r2SCAN+U+rVV10 predicts that monoclinic KLiVCl6 (#5) has a formation energy of -1.64 eV atom⁻¹. r2SCAN+rVV10 shifted to the HSE06 gap gives trigonal Ag6Br5F (#156) a calculated absorption onset relative to the band gap of 0.55 eV, a threshold energy for direct absorption of 10 per micrometer of 3.95 eV, a direct-transition absorption coefficient α(589 nm) of 0.37 per μm and a theoretical maximum power conversion efficiency of a 0.5 μm thick solar cell from direct absorption of 16.0 %. r²SCAN gives orthorhombic CaAuGaAl (#36) a rigidity modulus of 47.5 GPa, a Young's modulus of 118 GPa, a Poisson ratio (ν) of 0.25, a ρ of 7.04 g/cm^3, a bulk modulus (K) of 76.0 GPa and a universal anisotropy factor A_U of 0.41. r2SCAN+rVV10 gives Cs3LiTh2Se6 (C2/m) a formation energy relative to the convex hull of 23 meV atom⁻¹, a cohesive energy of the solid of 4.54 eV atom⁻¹, a ρ of 5.51 g/cm^3 and an energy of formation including the spin-orbit interaction of -1.803 eV atom⁻¹. r²SCAN predicts that Ti2Cu2GeSiAs2 (P-4m2) has a magnitude of the As quadrupole coupling constant of 80.0 MHz and a highest nuclear quadrupole resonance frequency of arsenic of 40.0 MHz. r²SCAN gives trigonal Hg3HfSe2F6 (#164) an energy separation between the two highest valence bands of 0.00 eV. r²SCAN predicts that PdPtAuSn (I-4m2) has an average volume per atom of 16.9 Å^3/atom. r2SCAN+rVV10 predicts that orthorhombic Sb2OS2 (#36) has an in-plane m_e* of 0.43 mₑ, a m*_DOS (electrons) of 0.33 mₑ, an electron effective density of states (Nc) at 300 K of 4.8e+18 cm^-3, a splitting between the lowest and second-lowest conduction bands of 0.74 eV, an effective mass (holes) of 0.44 mₑ and an in-plane m_h* of 0.62 mₑ. r2SCAN+rVV10 gives trigonal Ce2AmBi3 (#164) a bulk resistivity times mean free path along the axis where the product is largest of 76.8 ×10⁻¹⁶ Ω m² and a transport spin polarization of 21 %. r2SCAN+rVV10 predicts that orthorhombic Cs3Ge2Br4Cl3 (#44) has a formation energy relative to the convex hull of 14 meV atom⁻¹, a cohesive energy of the solid of 3.20 eV atom⁻¹ and a ρ of 3.94 g/cm^3. r²SCAN gives monoclinic BaP4O11 (#14) a calculated E_g^dir of 6.08 eV. r2SCAN+rVV10 predicts that tetragonal Ba2SrSb2 (#127) has a real permittivity ε′ at 633 nm of 12 and an imaginary dielectric function ε_2(633 nm) of 5.6. r2SCAN+U gives monoclinic NaCuOsO5 (#15) a calculated energy band gap of 0.31 eV. r²SCAN gives monoclinic SrPtAuSb2 (#11) an ε_2^inter(0.5 eV) of 53, an ε_2^inter(0.75 eV) of 45, an ε_2^inter(1 eV) of 34, an ε_2^inter(1.25 eV) of 21, an ε_2^inter(1.5 eV) of 15 and an ε_2^inter(2 eV) of 12. r²SCAN gives orthorhombic HfZrCo2H6 (#38) an avg. Bader vol. (Hf) of 12.2 Å³, an avg. Bader vol. (Zr) of 12.3 Å³, an avg. Bader vol. (Co) of 12.3 Å³ and an avg. Bader vol. (H) of 4.9 Å³. r²SCAN predicts that Zr5AlPb2 (I4/mcm) has a DOS(E_F) (with SOC) of 0.87 per eV per atom. Experimentally, LiTaO3 (R3c) has a refractive index of 2.175 (single crystal, at 589 nm), an electronic permittivity of 4.5 (single crystal, in the basal plane, 300 K, infrared reflectivity fit) and a size of the birefringence of 0.002 (at 632.8 nm). r2SCAN shifted to the HSE06 gap gives rhombohedral LiTaO3 (#160) a refractive index n (λ → ∞) of 1.98, a high-frequency dielectric constant of 3.90, an optical constant n at 589 nm of 2.02, a static electronic birefringence of 0.068, a refractive-index anisotropy at 589 nm of 0.076 and a V-number of 31. r²SCAN gives orthorhombic CaPdGa4 (#63) an ε_2^inter(0.5 eV) of 92, an ε_2^inter(0.75 eV) of 62, an ε_2^inter(1 eV) of 44, an ε_2^inter(1.25 eV) of 34, an ε_2^inter(1.5 eV) of 37 and an ε_2^inter(2 eV) of 24. r²SCAN gives Hf4AlSnN2 (P-6m2) an absorption cross section per unit volume of a small sphere in water from 400 to 700 nm of 13 μm²/μm³ and an absorption cross section per unit volume of a small sphere in water from 700 to 1350 nm of 5.7 μm²/μm³. r²SCAN predicts that trigonal RaGaAlO4 (#150) has an EFG V_zz (Ra) of -28.8 ×10²¹ V/m², an EFG asymmetry (Ra) of 0.00, an EFG V_zz (Ga) of 1.82 ×10²¹ V/m², an EFG asymmetry (Ga) of 0.00, a magnitude of the Ga quadrupole coupling constant of 7.52 MHz and a highest nuclear quadrupole resonance frequency of gallium of 3.76 MHz. r²SCAN predicts that orthorhombic LaFe2Co2B (#35) has an average La Bader charge of 1.33 e, an average Fe Bader charge of -0.04 e, an average Co Bader charge of -0.27 e and an average B Bader charge of -0.72 e. r2SCAN+rVV10 gives monoclinic Sr2GeAs2 (#14) an elastic constant C44 of 25.9 GPa, an elastic constant C55 of 26.3 GPa, an elastic constant C66 of 32.4 GPa, an elastic constant C15 of 4.6 GPa, an elastic constant C25 of -9.7 GPa and an elastic constant C35 of 9.6 GPa. r2SCAN+rVV10 predicts that Cs3Pr2TbTe6 (C2/m) has an average Cs Bader charge of 0.76 e, an average Pr Bader charge of 1.79 e, an average Tb Bader charge of 1.80 e and an average Te Bader charge of -1.28 e. r²SCAN gives Ta2Ni3Zn (P63/mmc) a 5d orbital population per Ta atom (occupied states) of 4.2, an occupied Ta 5d band center relative to the Fermi level of -2.46 eV, a 3d orbital population per Ni atom (occupied states) of 8.8, an occupied Ni 3d band center relative to the Fermi level of -2.39 eV, a 3d orbital population per Zn atom (occupied states) of 9.9 and an occupied Zn 3d band center relative to the Fermi level of -7.49 eV.